Computed values

Task: estimate the rev-vdW-DF2 result for Ru(PhEt)(chd) adsorbed on Ru(0001) precovered with 7.5 NH per nm² (1.59 nm² cell, PhEt: ethylbenzene, chd: 1,3-cyclohexadiene).
Answer: maximum C–C bond distance in the adsorbate 1.53 Å and longest intra-adsorbate Ru-C bond length 2.26 Å

Task: estimate the scalar-relativistic LDA result for an isolated neutral Zn–Xe atom pair (lowest potential curve found, separated-atom asymptote set to zero) (remark: not checked against measurements).
Answer: interatomic potential at 3.5 Å -0.056 eV and interatomic potential at 3.75 Å -0.061 eV

Q: What does optB88-vdW//r²SCAN+rVV10 give for the reaction O-[C3H9Si]* + Ru(EtCp)2 → O-Ru(EtCp)* + [C3H9Si]EtCp (Ru(EtCp)2 = bis(ethylcyclopentadienyl)ruthenium) at a full inhibitor layer of (dimethylamino)trimethylsilane (bound by SiMe3(NMe2) + H* → SiC3H9* + C2H7N; 2.5 per nm²) on (101) surface of α-cristobalite SiO2 with 4.9 single Si-OH groups per nm² (cell footprint 1.63 nm²) (remark: not checked against measurements; from a constrained structure, not a true saddle)?
A: The apparent activation energy relative to the separated reactants is 4.26 eV and the activation barrier from the adsorbed state is 5.09 eV.

Task: estimate the HSE06 on r²SCAN+rVV10 geometries result for polar orthorhombic (Pca21) HfO2 with La on 12.5% of the cation sites and Ta on 12.5% of the cation sites (stress-free, one quasi-random Hf24La4Ta4O64 cell, lowest unconstrained path found for polarization reversal in 32 formula units) (remark: the polar phase is strongly distorted; the saddle is unconfirmed).
Answer: calculated bandgap energy (at the transition state) 5.48 eV

Q: What does ωB97M-V//r²SCAN+rVV10 give for Hf(OEt)4 adsorbed on β-Si3N4(0001) with 6.0 F and 6.0 NH per nm² (molecular adsorbate, areal density 0.67 nm⁻²) (remark: not checked against measurements; counts from the monomer, though the vapour can be largely dimers)?
A: The binding energy to the surface (negative if bound) is -1.10 eV.

Task: estimate the r²SCAN ΔSCF result for an O atom (neighbours Zn at 1.89 Å (which has 4 O), Ga at 1.92 Å (4 O), Ga at 1.95 Å (4 O), Zn at 2.09 Å (4 O)) in amorphous oxide with a metal composition of In:Ga:Zn = 1:1:2 (quenched sample no. 6, free of defects) (remark: not checked against measurements; a learned potential made the glass).
Answer: oxygen 1s core-level binding energy minus its mean value in the film without defects 1.47 eV

Task: estimate the r2SCAN result for H interstitial near the SiO2–Si(111) interface (0.1 Å into the amorphous SiO2 from interface 2, bonded to 2 Si at charge +1, bonded to 1 Si at charge -1, Fermi level at the VBM of Si, against H2 molecules) (remark: one site in one model; not checked against measurements).
Answer: defect formation energy E_f for q = +1 0.74 eV, defect formation energy E_f for q = 0 1.40 eV and defect formation energy E_f for q = -1 2.02 eV

Task: estimate the ωB97M-V/C-PCM//B3LYP-D4 result for the wet-etch step in which aqueous HF2⁻ breaks the Ga-As bond of the GaAs cluster model Ga(OH)2(H2O)-AsH2 (3 extra explicit H2O, [etchant] = 1 M, incoming ligand coordinates to the metal first) (remark: this method missed its lab check; includes the metal's uptake of water; the metal may hold too few waters).
Answer: ΔG of the reactant complex vs. separated reactants (25 °C) -3.5 kJ/mol, G(TS1) − G(separated reactants) for Ga–F formation at 25 °C 26.0 kJ/mol, ΔG(INT1) at 25 °C relative to separated reactants (scissile bond intact, incoming non-water ligand coordinated to the metal) -22.6 kJ/mol, ΔG of TS2 vs. separated reactants (H transfer, 25 °C) 54.0 kJ/mol, free energy of intermediate 2, with the bond unbroken and a new non-aqua ligand on the metal centre, relative to the isolated reactants at 25 °C 52.7 kJ/mol and Gibbs free energy change from the separated reactants to the product complex at 25 °C -39.2 kJ/mol

Task: estimate the ωB97M-V//r²SCAN+rVV10 result for AlMe3 adsorbed on AlN(0001), with NH2 on three in four of the top Al atoms and NH3 on the rest (coverage 1.00 per nm², intact) (remark: not checked against measurements; the slab has an unscreened polarization field).
Answer: ΔE_ads relative to ½ Al2(CH3)6(g) -0.69 eV

Q: What does ωB97M-V//ωB97X-D3(BJ) give for the gas-phase dissociation TaMeCl3 → TaCl3 + CH3 (remark: not checked against measurements; a ground state's spin is unsure; spin-contaminated)?
A: The bond cleavage energy at 0 K is 2.79 eV.

Q: What does r2SCAN give for the 9 non-hydroxyl O atoms (those within 4 Å of the defect) at interstitial H (charge +1; as a hydroxyl; nearest metals Zn at 2.4 Å, Zn at 2.4 Å, In at 2.6 Å, Zn at 2.7 Å and In at 2.9 Å) in amorphous InGaZnO4 generated with a cooling rate of 3 K/ps (remark: not checked against measurements; a learned potential made the glass; without the cell's charged background, about 0.2 eV higher per unit of positive charge)?
A: The mean O 1s ΔBE (initial state, same atoms, defective minus defect-free) is 0.06 eV.

Q: What does RPBE//r²SCAN+rVV10 give for the etch step (*Ge)2(*GeH)GeH + NH3(g) → (*Ge)(*GeH)GeH(NH2) + *GeH (NH3 breaking the Ge-Ge back bond) on dimerized Ge(100)-(2×1) with one terminal Ge-H bond per dimer atom (computational cell spanning 1.28 nm² in the surface plane) (remark: r2SCAN+rVV10 missed its lab check on barriers)?
A: The activation energy from the adsorbed state is 1.73 eV, the ETS (relative to separated reactants) is 1.86 eV, the backward barrier is 0.50 eV and the overall barrier height (largest energy of any state relative to any preceding state) is 1.86 eV.

Q: What does DD-r²SCAN give for Ga on Si's site next to Sb on Si's site in zinc-blende SiGe in F-43m (an ordered alloy, in its lowest form at each charge) (remark: not checked against measurements)?
A: The relaxation volume in charge state 0 is 16.1 Å3, the minimum dE_f/dε over defect orientations for biaxial tensile strain in the (001) plane, charge state 0 is -115 meV/%, the upper bound over defect orientations of the formation energy change per unit tensile biaxial strain in the (001) plane, defect charge 0 is -111 meV/%, the lowest slope of formation energy vs. tensile strain among defect orientations, uniaxial stress along [110], charge 0 is -55 meV/% and the dE_f/dε for uniaxial stress ∥ [110] (ε > 0 in tension, q = 0, max. over orientations) is -53 meV/%.

Q: What does RPBE//rev-vdW-DF2 give for loss of one Cl from SiCl3OC(CH3)(CHC(CH3)(O))* to form SiCl2OC(CH3)(CHC(CH3)(O))* and Cl* on mixed Co/Si-terminated CoSi(100)?
A: The saddle-point energy with respect to the gaseous reactant is 0.69 eV.

Task: estimate the r²SCAN+rVV10 result for a top Hf atom (originally bonded to 4 O and 3 Cl) carrying 2 tfac (the surface has 2 Cl fewer; tfac = trifluoroacetylacetonate) on chlorinated (-111)-oriented slab of monoclinic HfO2 with 9.2 × 10¹⁴ chlorine atoms per cm² (simulation cell with a 1.31 nm² cross-section parallel to the surface) (remark: includes the strain of a crowded layer).
Answer: Bader net atomic charge (NAC) of Hf 2.72 e, total ligand charge by Bader partitioning -1.31 e, outward displacement Δz of the hafnium atom 2.60 Å, shortest surface bond of the Hf atom 2.07 Å and remaining back-bond count of the Hf atom to the surface 3

Q: What does HSE06 on r²SCAN geometries give for an O atom (bonded to 1 In, 1 Ga and 1 Zn; 2.59 Å from the defect) at interstitial H (charge -1; as H on metal; nearest metals Ga at 1.8 Å, In at 2.0 Å, Zn at 2.5 Å, In at 3.1 Å and Ga at 3.2 Å) in amorphous In-Ga-Zn oxide (In:Ga:Zn = 2:1:1) (remark: such values missed their lab check; a learned potential made the glass; usually not the lowest form at this charge)?
A: The ¹⁷O quadrupolar coupling constant C_Q is 4.39 MHz.